Simulation summary

crystal; space group; method; density [g/cm³]; energy above the convex hull of competing phases [meV atom⁻¹]; cohesive energy of the solid [eV/atom]; electronic DOS g(EF) [per eV per atom]; observed
tetragonal YZrSiS2; P4/nmm; r2SCAN meta-GGA; 4.54; 156; 5.72; 0.30; -
orthorhombic Nb2S3; Pnma; r2SCAN meta-GGA; 5.09; 68; 5.62; 0.25; Nb2S3 (phase not stated): density 5.9 g/cm³ (pycnometry)